Simulation summary

Formula	System	Theory	Remark	Result
O vacancy occupied by a single H atom in a-Ga2O3	23 sampled sites that can trap electrons, Fermi level at the conduction band minimum	HSE06 (relaxed in HSE06)	a learned potential made the glass; not checked against measurements	sites stable in the +1 charge state, as a share of all sites 52 %; sites stable in the -1 charge state, as a share of all sites 48 %
single H atom trapped in an O vacancy in amorphous InGaZnO4, cooled at 3 K/ps	22 sampled sites that can trap electrons, Fermi level at the conduction band minimum	HSE06 (relaxed in HSE06)	a learned potential made the glass; not checked against measurements	sites stable in the +1 charge state, as a share of all sites 100 %
V_O+H complex in a-InZnO with In:Zn = 1:3	21 sampled sites that can trap electrons, Fermi level at the conduction band minimum	HISS	a learned potential made the glass; not checked against measurements	sites stable in the +1 charge state, as a share of all sites 100 %
H_O (one H on an O site) in amorphous In-Sn-Zn oxide with In:Sn:Zn = 3:1:2	11 sampled sites that can trap electrons, Fermi level at the conduction band minimum	r²SCAN	a learned potential made the glass; not checked against measurements	sites stable in the +1 charge state, as a share of all sites 100 %
H_O (one H on an O site) in amorphous In-Ga-Zn oxide with In:Ga:Zn = 3:1:2	17 sampled sites that can trap electrons, Fermi level at the conduction band minimum	HISS	a learned potential made the glass; not checked against measurements	sites stable in the +1 charge state, as a share of all sites 100 %
hydrogen interstitial (H_i) in amorphous Ga-Zn oxide with Ga:Zn = 1:5	28 sampled sites that can trap electrons, Fermi level at the conduction band minimum	DD-PBE0	a learned potential made the glass	sites stable in the +1 charge state, as a share of all sites 54 %; sites stable in the -1 charge state, as a share of all sites 46 %
interstitial H in amorphous In2O3	28 sampled sites that can trap electrons, Fermi level at the conduction band minimum	HISS	a learned potential made the glass	sites stable in the +1 charge state, as a share of all sites 100 %
hydrogen interstitial (H_i) in amorphous In-Ga oxide with In:Ga = 2:1	32 sampled sites that can trap electrons, Fermi level at the conduction band minimum	r²SCAN	a learned potential made the glass	sites stable in the +1 charge state, as a share of all sites 100 %
H interstitial in amorphous In-Ga-Zn-O (In:Ga:Zn = 4:1:1)	28 sampled sites that can trap electrons, Fermi level at the conduction band minimum	HISS	a learned potential made the glass	sites stable in the +1 charge state, as a share of all sites 100 %
H interstitial in amorphous In-Ga-Zn-O (In:Ga:Zn = 1:1:4)	24 sampled sites that can trap electrons, Fermi level at the conduction band minimum	r²SCAN	a learned potential made the glass	sites stable in the +1 charge state, as a share of all sites 100 %
H interstitial in amorphous In-Ga-Zn-O (In:Ga:Zn = 3:2:1)	32 sampled sites that can trap electrons, Fermi level at the conduction band minimum	HSE06 (relaxed in HSE06)	a learned potential made the glass	sites stable in the +1 charge state, as a share of all sites 100 %
H_O (one H on an O site) in amorphous In-Ga-Zn oxide with In:Ga:Zn = 1:1:2	24 sampled sites that can trap electrons, Fermi level at the conduction band minimum	HISS	a learned potential made the glass; not checked against measurements	sites stable in the +1 charge state, as a share of all sites 79 %; sites stable in the -1 charge state, as a share of all sites 21 %